| formula | space group | functional | bulk modulus B0 [GPa] |
|---|---|---|---|
| HfMnSi | Pnma, orthorhombic | r2SCAN | 137 |
| Mn(SCN)2 (manganous thiocyanate) | C2/m, monoclinic | r2SCAN+rVV10 | 23 |
| Hf4Ge6SbTe | Amm2, orthorhombic | r2SCAN+rVV10 | 114 |
| Hf3Os2Sb2 | I4/mmm | r2SCAN | 53 |
| Cs8As2Se7 | P-1, triclinic | r2SCAN+rVV10 | 12 |
| Zn20Ge2Si18AsN39 | P1, triclinic | r2SCAN | 201 |
| MgHfF6 | R-3, rhombohedral | r2SCAN | 12 |
| Ti3Co2 | P4/mmm, tetragonal | r2SCAN | 145 |
| CuGa2O4 | P21/m | r2SCAN+U+rVV10 | 180 |
| SrAu | Cmcm, orthorhombic | r2SCAN+rVV10 | 46 |
| Ir3In3As4 | Im-3m, cubic | r2SCAN+rVV10 | 144 |
| ThOs2P2 | Pnma | r2SCAN | 220 |